Calculated properties

rev-vdW-DF2 gives solid C16H36N2O2Sb2 (SMILES CC(C)(C)[O][Sb]12=[Sb]([O]C(C)(C)C)([N]1C(C)(C)C)[N]2C(C)(C)C) (molecular crystal, space group P21/c, 2 formula units per primitive cell) (remark: this method missed its lab check on differences between like compounds; this functional's sublimation energies depend on the pseudopotentials) a static energy of sublimation ΔE<sub>sub</sub>, phonons and molecular vibrations excluded of 130.9 kJ/mol, an enthalpy change on sublimation at 298 K of 128.0 kJ/mol, a static sublimation energy without molecular relaxation of 135.1 kJ/mol and a ΔE<sub>relax</sub> (isolated molecule, crystal geometry → optimized geometry) of -4.1 kJ/mol.

r2SCAN+rVV10 gives one Ar atom in La<sub>2</sub>Si<sub>2</sub>O<sub>7</sub> in non-crystalline form (most favorable site in one cell, center to nearest glass atom 2.22 Å before insertion, shortest contact after insertion 2.84 Å for Ar–O, no thermal motion) (remark: a learned potential made the glass; bonds of the glass change) a highest harmonic frequency of the guest (host atoms fixed) of 170 cm^-1, a guest harm. vib. freq. (2nd highest, glass fixed) of 140 cm^-1 and a harmonic vibrational frequency of the guest's 3rd highest mode with the glass atoms frozen of 60 cm^-1.

r2SCAN predicts that a Ga atom (bonded to 4 O and 1 H; to 4 O without the defect; 1.78 Å from the defect) at an O vacancy holding one H (charge +1; as H on metal; the missing O was bonded to 1 Ga and 2 Zn; nearest metals Zn at 2.0 Å, Ga at 2.1 Å, Zn at 2.3 Å, Ga at 2.9 Å and Ga at 3.2 Å) in amorphous gallium zinc oxide with an atomic Ga:Zn ratio of 1:1 (remark: not checked against measurements; a learned potential made the glass; without the cell's charged background, about 0.2 eV higher per unit of positive charge; with the core hole its sign may differ) has an initial-state ΔBE(Ga 1s) vs. the Ga mean in the defect-free film of 0.60 eV and a ΔE<sub>B</sub>(Ga 1s, initial state) with respect to the same site in the defect-free cell of 0.64 eV.

HISS gives interstitial H next to interstitial O in monoclinic HfO2 (space group P21/c) (net spin 1 μB at charge +2 and 0 μB at charge +1, in a metastable form at charge +2) (remark: the pair isn't bound at some charges; one charge is only metastable; from an extrapolated curve; such values missed their lab check) an E<sub>rel</sub> (q = +1, from the q = +2 geometry) of 1.45 eV and a Huang–Rhys S of the final charge state +1 after a vertical transition at the geometry of charge state +2 of 44.

rev-vdW-DF2 gives Al(CH<sub>3</sub>)<sub>3</sub> on NiAl(110) with mixed Al/Ni termination and a dmap precoverage of 2.4 per nm² (1.64 nm² cell, dmap: 1-dimethylamino-2-propoxide) (remark: this method missed its lab check on clean surfaces; the layer has a lower arrangement that the search missed) a ΔE<sub>ads</sub> (negative for stable adsorption) of -0.39 eV.

RPBE ΔSCF on r2SCAN+rVV10 geometries predicts that a surface Co atom (bonded to 9 Co, and to 2 C of the adsorbate; 0.1 Å above the adsorbate-free surface's top heavy atom; one of 2 alike) beside intact adsorbed Pt(MeCp)Me3 on adsorbate-free Co(0001) (1.19 nm⁻² coverage) (remark: its lab check passed, but had no case like this; its calibration, in a metal, may not carry over; at best metastable, as a reacted form is lower; about the mean of a spin-split line) has an E<sub>B</sub>(Co 2p3/2) (E<sub>F</sub> = 0, calibrated to one experimental line) of 778.13 eV.

TASK predicts that substitutional zinc (Zn_Si) near the interface in an amorphous SiO<sub>2</sub>-on-InGaZnO<sub>4</sub> stack, both layers amorphous (within a-SiO<sub>2</sub>, 1.1 Å beyond interface 1, first shell of 4 O) (remark: one site in one model; one charge is only metastable; includes a wider rearrangement of the stack; involves a charge at which the stack's own anions bond to each other; not converged with the cell's size; the same calculation in HSE06 missed its lab check) has a (0/-1) charge transition level above the a-InGaZnO<sub>4</sub> VBM of -0.18 eV.

r2SCAN+rVV10 predicts that a 8-cation-layer (10-10) free-standing slab of La<sub>2</sub>O<sub>3</sub> in the hexagonal P-3m1 phase (3.9 x 3.9 x 6.1 Å reference cell for hkl, uncovered surfaces) (remark: not checked against measurements) has a mean cation q<sub>Bader</sub> (cation layer 7 from the higher-E<sub>vac</sub> face) of 2.08 e and a mean cation q<sub>Bader</sub> (cation layer 8 from the higher-E<sub>vac</sub> face) of 2.05 e.